A (10-10) slab of TaW<sub>2</sub> (P-3m1) (3.9 Å thick layer) was studied in revPBE (remark: doubtful: it includes the strain energy of another functional's geometry), where its γ<sub>surf</sub> equals 3.21 J/m². Within DFT-PBEsol, Zr5C2N3 (C2/m) (remark: without LO-TO splitting) is found to have a highest Γ-point phonon frequency of 587 cm⁻¹. Within r2SCAN+D3(BJ)-ATM, a (010) slab of Cu<sub>2</sub>GeSe<sub>3</sub> (Cc) (6.0 Å thick layer) (remark: doubtful: it includes the strain energy of another functional's geometry) is found to have a γ<sub>surf</sub> of 0.49 J/m². Within DFT (LDA), the (10-10) surface of wurtzite CdO (P63mc) (15.7 Å film) is found to have an E<sub>vac</sub> − E<sub>CBM</sub> of 5.84 eV.